SrCaRu4As4 [Cmmm] by r2SCAN meta-GGA → average volume per atom 19 Å³ per atom
Cr3O8 [P-1, no. 2] by r2SCAN meta-GGA → average volume per atom 14 Å³ per atom